DFT results

the gas-phase oxidative addition PtCl2(CO)2 + SiHCl3 → PtH(SiCl3)Cl2(CO)2
functional: ωB97X-D3(BJ)
distance in the product between the formerly bonded Si and H atoms: 2.64 Å
Si–H Mayer bond order in the product (broken bond): 0.05
r_Pt–Si (new bond, product geometry): 2.33 Å
Mayer bond order of the new Pt-Si bond in the product: 0.78
r_Pt–H (new bond, product geometry): 1.55 Å
Mayer bond order of the new Pt-H bond in the product: 0.80

second transition state in the aqueous cleavage of the Si-H bond of SiF3-H by water (helped by NH3), 3 further explicit waters, etchant at 1 mol/L, associative path; at this point: Si-O forms
functional: B3LYP-D4/C-PCM
length of the Si–H bond to the leaving group: 1.494 Å
magnitude of the imaginary frequency ν‡: 86 cm-1
forming Si–O bond distance: 2.890 Å
angle between the incoming and leaving groups at the reaction center: 79 deg

intermediate in the aqueous cleavage of the Si-H bond of Si(SiH3)2(OH)-H (a cluster model of silicon) by F⁻ with NH4⁺, 3 further explicit waters, etchant at 1 mol/L, its parts already together, associative path; at this point: adduct
functional: B3LYP-D4/C-PCM
length of the Si–H bond to the leaving group: 1.478 Å
Si-F bond length (entering group): 2.256 Å
angle between the newly formed bond and the leaving-group bond: 79 deg

first transition state in the aqueous oxidation of the Si-H bond of Si(SiH3)3-H (a cluster model of silicon) by HO2⁻, 2 further explicit waters, etchant at 1 mol/L, multistep oxidation; at this point: Si-O forms
functional: B3LYP-D4/C-PCM
length of the Si–H bond to the leaving group: 1.543 Å
magnitude of the imaginary frequency ν‡: 67 cm-1
forming Si–O bond distance: 2.228 Å
angle between the incoming and leaving groups at the reaction center: 177 deg

fourth intermediate in the aqueous cleavage of the Si-H bond of SiF3-H by HF2⁻ with NH4⁺, 3 further explicit waters, etchant at 1 mol/L, its parts already together, associative path; at this point: adduct
functional: B3LYP-D4/C-PCM
length of the Si–H bond to the leaving group: 1.494 Å

second transition state in the aqueous cleavage of the Si-H bond of Si(GeH3)3-H (a cluster model of SiGe) by OH⁻ with N(CH3)4⁺, 3 further explicit waters, etchant at 1 mol/L, its parts already together, associative path; at this point: Si-H breaks and H transfer
functional: B3LYP-D4/C-PCM
length of the Si–H bond to the leaving group: 2.194 Å
magnitude of the imaginary frequency ν‡: 652 cm-1

transition state in the aqueous oxidation of the Si-H bond of Si-H on the dimer of a nine-atom cage cut from Si(100) and capped with H (a cluster model of silicon) by peracetic acid, 3 further explicit waters, etchant at 1 mol/L, one-step oxidation; at this point: Si-O forms, H-O forms, Si-H breaks, O-O breaks and H transfer
functional: B3LYP-D4/C-PCM
length of the Si–H bond to the leaving group: 1.557 Å
magnitude of the imaginary frequency ν‡: 571 cm-1
forming Si–O bond distance: 1.814 Å
angle between the incoming and leaving groups at the reaction center: 63 deg

reactant complex of the gas-phase oxidative addition Ru(cod)(CO)2 + SiH2Cl2 → RuH(SiHCl2)(cod)(CO)2, singlet; cod: 1,5-cyclooctadiene
functional: ωB97X-D3(BJ)
distance between the Si and H atoms whose bond is broken in the reaction: 1.47 Å
bond order (Mayer) of the Si–H bond broken on going from reactants to products: 0.95
r_Ru–Si (bond formed during the reaction): 3.46 Å
MBO of the Ru–Si bond that forms in the reaction: 0.04
r_Ru–H (bond formed during the reaction): 3.48 Å
MBO of the Ru–H bond that forms in the reaction: 0.00

first intermediate in the aqueous oxidation of the Si-H bond of SiF3-H by H2O2 with NH3, 3 further explicit waters, etchant at 1 mol/L, its parts already together, multistep oxidation; at this point: adduct
functional: B3LYP-D4/C-PCM
length of the Si–H bond to the leaving group: 1.474 Å
Si-O bond length (entering group): 1.719 Å
angle between the newly formed bond and the leaving-group bond: 123 deg

second intermediate in the aqueous oxidation of the Si-H bond of SiF3-H by H2O2 with F⁻, 3 further explicit waters, etchant at 1 mol/L, its parts already together, multistep oxidation; at this point: adduct
functional: B3LYP-D4/C-PCM
length of the Si–H bond to the leaving group: 1.484 Å

the gas-phase ligand exchange SiH2I2 + SiH2I2 → SiHI3 + SiH3I
functional: ωB97X-D3(BJ)
r(Si–H) for the bond formed in the second product: 1.48 Å
Mayer bond order between the newly bonded Si and H atoms in the second product: 0.95
Hirshfeld charge on Si in the second product: 0.28 e

third transition state in the aqueous cleavage of the Si-H bond of Si(OSiH3)3-H (a cluster model of silicon's native oxide) by OH⁻, 3 further explicit waters, etchant at 1 mol/L, associative path; at this point: H transfer
functional: B3LYP-D4/C-PCM
length of the Si–H bond to the leaving group: 3.381 Å
magnitude of the imaginary frequency ν‡: 711 cm-1

the third intermediate in the aqueous oxidation of the Si-H bond of SiH2(NH2)-H (a cluster model of hydrogen-rich nitride or polysilazane) by HO2⁻, 3 further explicit waters, etchant at 1 mol/L, multistep oxidation; at this point: adduct
functional: B3LYP-D4/C-PCM
length of the Si–H bond to the leaving group: 1.522 Å

intermediate in the aqueous cleavage of the Si-H bond of Si-H at a corner of a ten-atom cage cut from silicon and capped with H, as on a (111) face (a cluster model of silicon) by F⁻ with NH4⁺, 3 further explicit waters, etchant at 1 mol/L, its parts already together, associative path; at this point: adduct
functional: B3LYP-D4/C-PCM
length of the Si–H bond to the leaving group: 1.493 Å
Si-F bond length (entering group): 1.880 Å
angle between the newly formed bond and the leaving-group bond: 88 deg

metathesis reaction SiHCl₃ + BBr₃ → SiBrCl₃ + BHBr₂ in the gas phase
functional: ωB97X-D3(BJ)
internuclear separation of the reacting Si–H bond in the first reactant: 1.47 Å
Mayer bond order of the reacting Si-H bond in the first reactant: 0.94
Hirshfeld charge of Si in the first reactant: 0.35 e
reacting B-Br bond distance in reactant 2: 1.89 Å
B-Br Mayer BO (reacting bond, reactant 2): 1.38
Hirshfeld partial charge on the B atom of the second reactant: 0.09 e

third transition state in the aqueous cleavage of the Si-H bond of Si(OSiH3)(SiH3)2-H (a cluster model of silicon's native oxide) by water (helped by H3PO4), 3 further explicit waters, etchant at 1 mol/L, associative path; at this point: Si-H breaks and 2 H transfers
functional: B3LYP-D4/C-PCM
length of the Si–H bond to the leaving group: 1.801 Å
magnitude of the imaginary frequency ν‡: 719 cm-1

gas-phase oxidative addition Rh(C₂H₄)₂(acac) + SiH₂Cl₂ → RhH(SiHCl₂)(C₂H₄)₂(acac), acac: acetylacetonate
functional: ωB97X-D3(BJ)
remark: a species has a lower, rearranged form
distance in the product between the formerly bonded Si and H atoms: 2.47 Å
Si–H Mayer bond order in the product (broken bond): 0.06
r_Rh–Si (new bond, product geometry): 2.27 Å
Mayer bond order of the new Rh-Si bond in the product: 0.97
r_Rh–H (new bond, product geometry): 1.53 Å
Mayer bond order of the new Rh-H bond in the product: 0.81

second transition state in the aqueous oxidation of the Si-H bond of Si(SiH3)(OH)2-H (a cluster model of silicon) by H2O2 with F⁻, 3 further explicit waters, etchant at 1 mol/L, its parts already together, multistep oxidation; at this point: H-O forms, Si-H breaks, O-O breaks and 2 H transfers
functional: B3LYP-D4/C-PCM
length of the Si–H bond to the leaving group: 1.606 Å
magnitude of the imaginary frequency ν‡: 645 cm-1

first transition state in the aqueous cleavage of the Si-H bond of SiH2(CH3)-H (a cluster model of hydrogen-rich SiC or SiCO) by OH⁻, 3 further explicit waters, etchant at 1 mol/L, associative path; at this point: Si-O forms
functional: B3LYP-D4/C-PCM
length of the Si–H bond to the leaving group: 1.486 Å
magnitude of the imaginary frequency ν‡: 132 cm-1
forming Si–O bond distance: 2.363 Å
angle between the incoming and leaving groups at the reaction center: 79 deg

the second transition state in the aqueous cleavage of the Si-H bond of Si(OH)3-H by water (helped by NH3), 3 further explicit waters, etchant at 1 mol/L, associative path; at this point: Si-H breaks
functional: B3LYP-D4/C-PCM
length of the Si–H bond to the leaving group: 2.238 Å
magnitude of the imaginary frequency ν‡: 320 cm-1

first intermediate in the aqueous cleavage of the Si-H bond of Si(SiH3)F2-H (a cluster model of silicon) by HF2⁻ with NH4⁺, 3 further explicit waters, etchant at 1 mol/L, its parts already together, associative path; at this point: adduct
functional: B3LYP-D4/C-PCM
length of the Si–H bond to the leaving group: 1.479 Å